Computed values

Within DFT-r2SCAN, a (1 0 1)-oriented surface of tetragonal Cu2InAlS4 (space group I-4, no. 82) is found to have an E_surf of 0.54 J/m^2.

A (11-23)-oriented surface of rhombohedral InSnBr3 (space group R3c, no. 161) was studied in r2SCAN+rVV10, where its E_surf equals 0.17 J/m^2.

Within r2SCAN+rVV10, a (0001)-oriented surface of rhombohedral Sr2PBr (space group R-3m, no. 166) is found to have an E_surf of 0.49 J/m^2.

Within DFT-r2SCAN, a (11-20)-oriented surface of trigonal calcium orthogermanate (Ca2GeO4) (space group P-3m1, no. 164) (remark: may be polar) is found to have an E_surf of 1.58 J/m^2.

The (211) surface of Fe3Ir (space group P4/mmm) was studied in DFT-r2SCAN, where its E_surf equals 2.73 J/m^2.

Within r2SCAN+rVV10, a (1 0 3)-oriented surface of orthorhombic Y3SiTe2 (space group Immm, no. 71) is found to have an E_surf of 0.77 J/m^2.

A (1 0 6)-oriented surface of tetragonal AgZnGaTe3 (space group I-42d, no. 122) was studied in r2SCAN+rVV10, where its E_surf equals 0.45 J/m^2.

A (1 0 1)-oriented surface of tetragonal copper tantalum selenide (Cu3TaSe4) (space group I-42m, no. 121) was studied in r2SCAN+rVV10 (remark: may be polar), where its E_surf equals 0.37 J/m^2.

A (1 1 0)-oriented surface of tetragonal AlSb2Te (space group P4/mmm, no. 123) was studied in r2SCAN+rVV10, where its E_surf equals 0.42 J/m^2.

A (02-21)-oriented surface of rhombohedral CuNbO3 (space group R3c, no. 161) was studied in r2SCAN+U, where its E_surf equals 0.88 J/m^2.

Within DFT-r2SCAN, a (1 1 2)-oriented surface of tetragonal Pt8In2P (space group P4/mmm, no. 123) is found to have an E_surf of 1.48 J/m^2.

Within r2SCAN+rVV10, a (1 0 -3)-oriented surface of monoclinic hafnium triselenide (HfSe3) (space group P21/m, no. 11) is found to have an E_surf of 0.33 J/m^2.

A (1 1 0)-oriented surface of tetragonal SrCdSi2P4 (space group I-4, no. 82) was studied in DFT-r2SCAN, where its E_surf equals 0.57 J/m^2.

Within r2SCAN+rVV10, a (1 5 0)-oriented surface of orthorhombic RaMnS2 (space group Cmcm, no. 63) (no spin) is found to have an E_surf of 0.65 J/m^2.

Within DFT-r2SCAN, a (1 3 0)-oriented surface of orthorhombic Ta3C2 (space group Immm, no. 71) is found to have an E_surf of 2.31 J/m^2.

A (0 1 0)-oriented surface of beta-magnesium molybdate was studied in DFT-r2SCAN, where its E_surf equals 0.45 J/m^2.